Compound & Symmetry & Functional & Remark & ω$_{max}$(Γ) [cm-1] \\
\hline
hexagonal In$_2$GaAlSe$_6$ & P$\bar{6}$m2 & GGA-PBEsol & without LO-TO splitting & 353 \\